DFT results

- (100) GaPd2Y2 surface (P4/mbm, no. 127), 11.2 Å thick film: DFT-PBEsol DOS near EF (about ±0.2 eV) 0.633 states/eV per atom
- Ru2PtAg (R3m), (11-20) surface, 4.1 Å film: hybrid DFT (HSE06) DOS near EF (about ±0.2 eV) 0.717 states/eV per atom
- Ru2CoAl2 (I4/mmm), (001) surface, 7.0 Å film: hybrid DFT (HSE06) DOS near EF (about ±0.2 eV) 0.163 states/eV per atom, spin polarisation in the vicinity of the Fermi level 37.67 %, highest spin moment of any atom 2.438 μ_B
- MgYNiCu (F-43m): r²SCAN+rVV10 DOS near EF (about ±0.2 eV) 0.652 states/eV per atom, mean Fermi speed 5.654 10⁵ m/s
- (110) BaCa8Sr4 surface (C2/m, no. 12), 5.2 Å thick film: hybrid DFT (HSE06) DOS near EF (about ±0.2 eV) 1.075 states/eV per atom
- TiSn2TaS8 (P2/m), sheet, 2 layers: r²SCAN+D3(BJ) (remark: doubtful) DOS near EF (about ±0.2 eV) 0.170 states/eV per atom
- Co4IrPt (P-3m1, no. 164): GAM DOS near EF (about ±0.2 eV) 1.041 states/eV per atom, spin polarisation in the vicinity of the Fermi level -61.08 %, highest spin moment of any atom 1.913 μ_B
- Fe2Ga2S5 (P6_3/mmc, no. 194), atomically thin sheet, layer count 1: DFT (r2SCAN) (remark: not the ground state; doubtful: the cells may differ in a second way, such as a distortion that only some of them made, so their differences needn't come from the stated change) DOS near EF (about ±0.2 eV) 0.502 states/eV per atom
- Al4CoNiRu2 (I4/mmm, no. 139): DFT (r2SCAN) DOS near EF (about ±0.2 eV) 0.458 states/eV per atom
- NiSn3 (P63/m), (0001) surface, 5.9 Å film: DFT-PBEsol (remark: doubtful) DOS near EF (about ±0.2 eV) 0.585 states/eV per atom
- Rh4Cu (I4/m): rev-vdW-DF2 DOS near EF (about ±0.2 eV) 1.161 states/eV per atom
- Co2Ag (P-3m1), (10-10) surface, 9.1 Å film: DFT (r2SCAN) DOS near EF (about ±0.2 eV) 0.672 states/eV per atom, spin polarisation in the vicinity of the Fermi level -63.09 %, highest spin moment of any atom 2.093 μ_B
- Al2Ti (Pmmn, no. 59): hybrid DFT (HSE06) DOS near EF (about ±0.2 eV) 0.428 states/eV per atom
- (100) As2CoLaNi surface (I-4m2, no. 119), 6.1 Å thick film: HISS DOS near EF (about ±0.2 eV) 0.226 states/eV per atom, spin polarisation in the vicinity of the Fermi level 18.62 %, highest spin moment of any atom 1.810 μ_B
- (001) K2NiF4-type O4Sr2V surface, 6.3 Å thick film: DFT (r2SCAN) DOS near EF (about ±0.2 eV) 0.375 states/eV per atom, spin polarisation in the vicinity of the Fermi level 96.65 %, highest spin moment of any atom 0.972 μ_B
- (101) FeTi2 surface (I4/mmm, no. 139), 8.4 Å thick film: DFT (r2SCAN) DOS near EF (about ±0.2 eV) 0.866 states/eV per atom
- (11-20) La2P2PtRh surface (P-6m2, no. 187), 6.2 Å thick film: GAM DOS near EF (about ±0.2 eV) 0.746 states/eV per atom
- Zr2MoAu (P4/mmm), (110) surface, 7.2 Å film: SCAN+rVV10 DOS near EF (about ±0.2 eV) 0.959 states/eV per atom
- (100) TaTi3 surface (Imm2, no. 44), 4.2 Å thick film: r²SCAN+D3(BJ)-ATM+SOC DOS near EF (about ±0.2 eV) 1.213 states/eV per atom
- (100) BaIrZr surface (P4/nmm, no. 129), 7.0 Å thick film: hybrid DFT (HSE06) DOS near EF (about ±0.2 eV) 1.054 states/eV per atom
- (100) Ag4BaPd2 surface (I4/mmm, no. 139), 7.0 Å thick film: DFT (r2SCAN) DOS near EF (about ±0.2 eV) 0.219 states/eV per atom
- (11-20) CoPt2Rh surface (R-3m, no. 166), 4.0 Å thick film: DFT-PBEsol DOS near EF (about ±0.2 eV) 1.723 states/eV per atom, spin polarisation in the vicinity of the Fermi level -29.06 %, highest spin moment of any atom 2.090 μ_B
- Rh2AgSn2 (P4/mbm), (100) surface, 11.3 Å film: AM05 DOS near EF (about ±0.2 eV) 0.558 states/eV per atom
- Ti2W3, film with its surfaces parallel to the (0001) planes, ~9 Å thick ({111} of the parent cubic lattice), outermost Ti replaced by Ta: DFT (r2SCAN) DOS near EF (about ±0.2 eV) 0.715 states/eV per atom
- Sc2SbSe (Pnma), (100) surface, 13.5 Å film: hybrid DFT (HSE06) DOS near EF (about ±0.2 eV) 0.356 states/eV per atom
- Ca2Cu2Ga (C2/c): HSEsol DOS near EF (about ±0.2 eV) 0.459 states/eV per atom
- (11-20) Al2Si2Yb surface (P-3m1, no. 164), 16.5 Å thick film: DFT-PBEsol (remark: doubtful) DOS near EF (about ±0.2 eV) 1.162 states/eV per atom
- (100) AsBaF surface (Cmcm, no. 63), 8.9 Å thick film: DFT-PBEsol (remark: doubtful) DOS near EF (about ±0.2 eV) 0.271 states/eV per atom
- (010) AlCu4 surface (P2_1/m, no. 11), 8.3 Å thick film: DFT (r2SCAN) DOS near EF (about ±0.2 eV) 0.339 states/eV per atom
- (11-20) Mo3Ti2 surface (R-3m, no. 166), 13.2 Å thick film: r²SCAN+SOC DOS near EF (about ±0.2 eV) 0.978 states/eV per atom
- (101) Mo4Si3W surface (I4/mcm, no. 140), 10.9 Å thick film: hybrid DFT (HSE06) DOS near EF (about ±0.2 eV) 0.522 states/eV per atom
- V5Cr3, (110) film, about 8 Å thick, with Fe for the outermost Cr: DFT-PBEsol DOS near EF (about ±0.2 eV) 1.041 states/eV per atom